Computed values

r²SCAN gives Bi4NiS7 (space group C2/m) an elastic stiffness constant C46 of -1.8 GPa.